Simulation summary

Si(111) terminated with one H per outermost Si atom, etch step (*Si)Si(OH)3 + HF(g) → *SiH + SiF(OH)3(g) (HF breaking the last Si-Si back bond; once the site has reacted with 2 H2O), 1.15 nm² cell
functional: r2SCAN+rVV10
remark: not checked against measurements
adsorption energy before reaction (negative if bound): -0.55 eV
reaction energy (from the separated reactants to the separated products): -1.84 eV
reaction energy (from the separated reactants to the adsorbed products, before desorption): -2.25 eV
desorption energy of the gaseous product: 0.40 eV

hydroxylated α-cristobalite SiO2(101) with 4.9 single silanols per nm², reaction O-SiH2I* + H2O → O-SiH2(OH)* + HI (co-reactant's ligand exchange; following O-H* + SiH2I2 → O-SiH2I* + HI; the grafted Si is bonded to one O of the surface), 1.63 nm² cell
functional: ωB97M-V//r2SCAN+rVV10 with a CCSD(T) cluster correction
remark: not checked against measurements
adsorption energy before reaction (negative if bound): -0.65 eV
reaction energy (from the separated reactants to the separated products): -0.48 eV
reaction energy (from the separated reactants to the adsorbed products, before desorption): -0.76 eV
desorption energy of the gaseous product: 0.27 eV